{"compound": "[ScF5(H2O)]2- in aqueous media", "system": "octahedral, S = 0", "method": "B3LYP-D4/C-PCM with no outer waters", "shortest bond length from Sc to F [Å]": 1.982, "longest bond length from Sc to F [Å]": 2.021, "bond length from Sc to water [Å]": 2.354}